First-principles data

Al2Si2P3Br3 [P31m], sheet, 1 layer by r2SCAN+D3(BJ) → ΔH$_{f}$ -0.5 eV per atom
MgLa$_{2}$SiO$_{6}$ [I4/m] by DFT (PBEsol) → ΔH$_{f}$ -3.3 eV per atom
Ga3AlN2P2 [R3m] by DFT-LDA (remark: doubtful: it includes the strain energy of another functional's geometry) → ΔH$_{f}$ -0.4 eV per atom
Hf$_{4}$InC$_{2}$As [P$\bar{6}$m2] by HSE06 hybrid DFT (remark: doubtful: it includes the strain energy of another functional's geometry) → ΔH$_{f}$ -1.0 eV per atom
Sr2Au2Bi [P4/mbm] by PET-MAD-S 1.6 (machine-learned potential) → ΔH$_{f}$ -0.8 eV per atom
Sc$_{6}$S$_{5}$ [C2/m] by DFT (PBEsol) → ΔH$_{f}$ -1.9 eV per atom
TaVMo [P4/nmm] by HSE06 hybrid DFT (remark: doubtful: it includes the strain energy of another functional's geometry) → ΔH$_{f}$ -0.1 eV per atom
HfTiCrIr [I4/mmm] by DFT (PBEsol) → ΔH$_{f}$ -0.4 eV per atom